Simulation summary

[r2SCAN+rVV10] tetragonal Ba₅In₄Bi₅ [P4nc]: formation energy = -0.85 eV per atom
[r²SCAN] rhombohedral ScZr₄Se₈ [R3̄m]: states at the Fermi level per eV per atom of its element (Sc 3d) = 0.54, states at the Fermi level per eV per atom of its element (Zr 4d) = 0.85, states at the Fermi level per eV per atom of its element (Se 4p) = 0.098
[r2SCAN+rVV10 shifted to the HSE06 gap] tetragonal Ga₄GeSb₂Se [I4̄2m]: calculated onset above band gap = 0.08 eV, onset of direct absorption at 10 per μm = 1.92 eV, direct absorption at 589 nm = 23 per μm, efficiency of an ideal solar cell 0.5 μm thick by direct absorption = 22.0 %
[r²SCAN] monoclinic Ag₃Au₂Bi₂ [C2/m]: interband ε2 (3 eV) = 12, interband ε2 (5 eV) = 5.1
[r2SCAN+rVV10] hexagonal Ba₂PdCuBi₂ [P6̄m2]: states at Fermi level with spin-orbit coupling = 0.33 per eV per atom
[r2SCAN+rVV10 shifted to the HSE06 gap] tetragonal KAlSnS₄ [I4̄]: onset of direct absorption at 1 per μm = 4.13 eV, calculated onset above band gap = 0.11 eV, onset of direct absorption at 10 per μm = 4.28 eV, direct absorption at 589 nm = 0.00 per μm, efficiency of an ideal solar cell 0.5 μm thick by direct absorption = 0.0 %
[r2SCAN shifted to the HSE06 gap + SOC] CaPb2Br6 [R-3m]: onset of direct absorption at 1 per μm = 3.01 eV, calculated onset above band gap = 0.06 eV, onset of direct absorption at 10 per μm = 3.57 eV, direct absorption at 589 nm = 0.00 per μm, efficiency of an ideal solar cell 0.5 μm thick by direct absorption = 4.4 %
[r²SCAN] Ba4PdZn [C2/c]: quadrupole coupling size (Zn) = 5.97 MHz, highest NQR line (Zn) = 1.66 MHz